Simulation summary

With DFT (PBEsol), we obtain for the (100) surface of cesium beryllium fluoride (CsBeF3) (space group P2_12_12_1, no. 19) (9.6 Å thick layer) a computed direct gap E_g,dir of 6.062 eV.

With hybrid DFT (HSE06), we obtain for the (110) surface of lithium calcium iodide (Li2CaI4) (space group C2/m, no. 12) (8.6 Å thick layer) a computed direct gap E_g,dir of 4.935 eV.

Calculations on AlGa2AsSe3 (010) (space group Cm, no. 8) (5.8 Å thick layer) with HSE12 (remark: doubtful: the cell's symmetry or starting geometry may have kept it from a lower structure) yield a computed direct gap E_g,dir of 1.637 eV.

Calculations on the (10-11) surface of SrAg2Te2 (space group P-3m1) (7.1 Å film) with HISS yield a computed direct gap E_g,dir of 2.455 eV.